First-principles data

Formula	Space group	Method	Theoretical smallest direct gap [eV]
Hf2ZrS6	Cm	HSE06 hybrid DFT	1.974